DFT results

With rVV10, we obtain for monoclinic ordered Sr2TeBr1.5Cl0.5 (Cm, monoclinic) a heat of formation of -2.20 eV/atom.